A C atom (in C8H24N4Ta; bonded to 3 H and N; one of 8 alike) of the adsorbed product of the step O-H* + Ta(NMe2)5 → O-Ta(NMe2)4* + HNMe2 on surface-hydroxylated m-HfO2(-111) (2.3 OH_t and 2.3 OH_br per nm²) (coverage 0.76 per nm²) was studied in PBEsol ΔSCF on r2SCAN+rVV10 geometries (remark: its lab check passed, but had no case like this; the product may have lower forms), where its core-level C 1s binding energy (from the vacuum level of the adsorbate-free surface, calibrated to one measured line) equals 290.67 eV.